the transition state of the gas-phase ligand exchange Rh(EtCp)(CO)2 + AlCl3 → RhCl(CO)2 + Al(EtCp)Cl2 (singlet path, step 1 of 2) was studied in ωB97X-D3(BJ), where its r_Al–C (bond formed during the reaction) equals 2.08 angstrom and its Al-C Mayer bond order (bond formed by the reaction) equals 0.69.